DFT results

CH$_3$–Si(111) with one CH$_3$ on every atop site, band of the umbrella of CH3 bonded to Si (9 modes per cell), 1.2 nm² cell | r2SCAN+rVV10 | intensity-weighted mean harmonic frequency: 1269 cm⁻¹ | harmonic freq. (deuterated, H → D): 982 cm⁻¹
gaseous BiBr2, name: bismuth dibromide | ωB97X-D3(BJ) | harmonic wavenumber of normal mode 1 of 3 in order of increasing frequency: 72 cm⁻¹ | harmonic wavenumber of normal mode 2 of 3 in order of increasing frequency: 238 cm⁻¹ | harmonic wavenumber of normal mode 3 of 3 in order of increasing frequency: 248 cm⁻¹
α-cristobalite SiO$_2$(101) slab bearing 4.9 single silanols (≡Si-OH) per square nanometer of surface, band of the torsion of OH bonded to Mo (one mode per cell) at the reacting site after the step O-MoCl4* + H2O + H2O → O-MoCl3(OH)* + HCl + H2O (earlier: MoCl5 binds at O-H and loses Cl as HCl), 1.6 nm² cell | rev-vdW-DF2 (remark: such values missed their lab check in r2SCAN+rVV10; the product may have lower forms) | harm. freq.: 519 cm⁻¹
hydroxylated m-HfO$_2$($\bar{1}$11) with 2.3 terminal and 2.3 bridging OH groups per nm², band of the bend of OH bonded to two Hf (the lower in wavenumber of 2 such; one mode per cell) at the reacting site before the step O-H* + ZnEt2 → O-ZnEt* + C2H6, 1.3 nm² cell | r2SCAN+rVV10 (remark: such values missed their lab check in r2SCAN+rVV10) | harm. freq.: 944 cm⁻¹ | harmonic freq. (deuterated, H → D): 691 cm⁻¹
OH-terminated α-Al$_2$O$_3$(0001) with 15.3 bridging OH nm⁻², band of the bend of CH bonded to two C and Hf (mixed with the C-C stretch of CH bonded to two C; the 3rd highest in wavenumber of 8 such; one mode per cell) at the reacting site after the step O-H* + Hf(MeCp)2Me(OMe) → O-Hf(MeCp)2(OMe)* + CH4, 1.4 nm² cell | rev-vdW-DF2 (remark: such values missed their lab check in r2SCAN+rVV10; the product may have lower forms) | harm. freq.: 1192 cm⁻¹
4H-silicon carbide, $\mathrm{N_{C}}$–$\mathrm{H_{i}}$, 4H polytype, charge 0, Cs symmetry, local vibrational mode: the 2nd highest of 4 | HSE06 at r2SCAN's lattice | harm. freq.: 1522 cm⁻¹
InGaZnO4 (P2/m), interstitial H next to interstitial O, Ga and Zn ordered in rows, charge +1, C1 symmetry, local vibrational mode: the 2nd highest of 4, a bend or wag of H across its bond to O | RPBE at r2SCAN's lattice | harm. freq.: 1050 cm⁻¹
OH/H$_2$O-terminated AlN(0001) (3:1 ratio, all surface Al atoms capped), band of the bend of OH bonded to Al (mixed with the Al-O stretch of OH bonded to Al; torsion of OH2 bonded to Al; the lower in wavenumber of 2 such; 7 modes per cell), 1.0 nm² cell | rev-vdW-DF2 (remark: the slab has an unscreened polarization field) | intensity-weighted mean harmonic frequency: 791 cm⁻¹
monoclinic gallium oxide, $\mathrm{O_{i}}$–$\mathrm{O_{i}}$, charge -2, Ci symmetry, local vibrational mode: the only one, mainly a stretch of O-O | RPBE at r2SCAN's lattice (remark: its lab check passed, but had no case like this) | harm. freq.: 983 cm⁻¹
beta-Si3N4 (P63/m), interstitial H, charge +1, C3 symmetry, local vibrational mode: the 2nd highest of 3, a bend or wag of H across its bond to N, 2-fold degenerate | r²SCAN | harm. freq.: 1384 cm⁻¹ | harmonic frequency from the reduced set of displacements used to compare functionals: 1386 cm⁻¹
hydroxylated (111) surface of bixbyite In$_2$O$_3$ with a bridging OH density of 3.4 nm⁻², band of the O-H stretch of OH bonded to three In (3 modes per cell), 1.8 nm² cell | rev-vdW-DF2 (remark: such values missed their lab check in r2SCAN+rVV10) | intensity-weighted mean harmonic frequency: 3654 cm⁻¹
h-boron nitride, $\mathrm{H_{i}}$–$\mathrm{H_{i}}$, at the measured lattice, charge 0, nearly C2h symmetry, local vibrational mode: the only one, mainly a stretch of H-H | HSE | harm. freq.: 4477 cm⁻¹